DFT results

W2AgTmO8 [P2/c, no. 13] / r2SCAN / ΔHf -2.47 eV/atom
ZrHf3O8 [P-1, no. 2] / r2SCAN / total (electronic + ionic) dielectric constant 18.2